Computed values

Task: estimate the HSE06 result for F on O's site next to Sn on Ga's site in InGaZnO4 in P2/m (an ordered alloy).
Answer: association energy (> 0 is attractive) for F_O^• + Sn_Ga^• → (F_O-Sn_Ga)^•• -0.80 eV and association energy (> 0 is attractive) for F_O^• + Sn_Ga^• + 2 e⁻ → (F_O-Sn_Ga)^× -0.29 eV

Task: estimate the r2SCAN with HSE06 band edges result for substitutional Zr on the Sc site (Zr_Sc) in Sc11Nb3O24 in P1 (position 1a, x/a = 0.18, y/b = 0.36, z/c = 0.88).
Answer: number of unpaired electrons in the +1 charge state 0.00 and number of unpaired electrons in the 0 charge state 1